We ran r2SCAN+U on Co2P5O15 (P2/c) and found that its formation energy is -2.2 eV atom⁻¹.
We ran r2SCAN on Ba2UN3 (Cmme) and found that its formation energy is -1.2 eV atom⁻¹.
When PtBa2Ge3 (Fmmm) is calculated with r2SCAN, the formation energy is -0.8 eV atom⁻¹.
When NiMgF6 (R-3) is calculated with r2SCAN+U, the formation energy is -2.4 eV atom⁻¹.
When post-perovskite PtCaO3 is calculated with PBE0, the formation energy is -1.7 eV atom⁻¹.
When Bi6SeO12 (R-3) is calculated with r2SCAN+rVV10, the formation energy is -1.2 eV atom⁻¹.
When arsenic pentasulfide (Fdd2) is calculated with r2SCAN+rVV10, the formation energy is 0.1 eV atom⁻¹. Experiment gives As2S5 (amorphous) a formation enthalpy of -34.76 kcal/mol (298 K).
When Co7Ni (Fm-3m) is calculated with r2SCAN, the formation energy is 0.0 eV atom⁻¹.
We ran optB86b-vdW on 1T-titanium diselenide (P-3m1) and found that its formation energy is -1.2 eV atom⁻¹.
We ran r2SCAN+rVV10 on AlMgRbF6 (Imma) and found that its formation energy is -3.8 eV atom⁻¹.
When GaCuZr4 (I422) is calculated with r2SCAN, the formation energy is -0.3 eV atom⁻¹.
When GaIr3Sc3Ge2 (P-62m) is calculated with r2SCAN, the formation energy is -1.0 eV atom⁻¹.
When ordered Ba0.5Sr0.5O (R-3m) is calculated with HSEsol, the formation energy is -2.7 eV atom⁻¹.
We ran r2SCAN on CuCo5 (Amm2) and found that its formation energy is 0.1 eV atom⁻¹.
We ran r2SCAN+rVV10 on Li4TiO4 (Cmcm) and found that its formation energy is -2.6 eV atom⁻¹.
When IrMgSb (F-43m) is calculated with r2SCAN, the formation energy is -0.5 eV atom⁻¹.
When Fe3O2(O2)3 (R-3m) is calculated with r2SCAN+U, the formation energy is -0.9 eV atom⁻¹.
When ScGd3O6 (Cmc21) is calculated with r2SCAN, the formation energy is -3.7 eV atom⁻¹.
When CdGe2O5 (P-1) is calculated with HSE06, the formation energy is -1.6 eV atom⁻¹.
We ran r2SCAN on NdScSi (I4/mmm) and found that its formation energy is -0.7 eV atom⁻¹.
When double perovskite YBa2SbO6 is calculated with r2SCAN, the formation energy is -3.0 eV atom⁻¹.
When orthorhombic yttrium orthoaluminate is calculated with r2SCAN, the formation energy is -3.6 eV atom⁻¹. In experiments on it, the formation enthalpy is -1813.4 kJ/mol, or -3.7589 eV/atom (perovskite, 298 K).
When DyZn (Pm-3m) is calculated with r2SCAN, the formation energy is -0.4 eV atom⁻¹.
We ran r2SCAN on Ni2Mg3Ge (Fd-3m) and found that its formation energy is -0.3 eV atom⁻¹.
We ran r2SCAN on Ag8Au3 (C2/m) and found that its formation energy is -0.1 eV atom⁻¹.
We ran r2SCAN on ordered Hf0.25Ti0.75C (R-3m) and found that its formation energy is -1.0 eV atom⁻¹.
We ran HSE06 on ordered Ga0.75Al0.25N (Pm) and found that its formation energy is -0.8 eV atom⁻¹.
When TiAl4La4SrO15 (Pmma) is calculated with r2SCAN, the formation energy is -3.6 eV atom⁻¹.
We ran r2SCAN on Ni7Fe5 (P4/mmm) and found that its formation energy is -0.1 eV atom⁻¹.
We ran r2SCAN on Rh2LaGe2 (I4/mmm) and found that its formation energy is -1.0 eV atom⁻¹.
We ran HSE06+D3 on P4O8 (C2/c) and found that its formation energy is -1.9 eV atom⁻¹.
We ran r2SCAN on CdGa10O16 (R3m) and found that its formation energy is -2.0 eV atom⁻¹.